Computed values

compound  symmetry  theory  volume [Å3/atom]
tetragonal Mn₂CoNiSb₂  P-4m2, No. 115  r²SCAN  16.8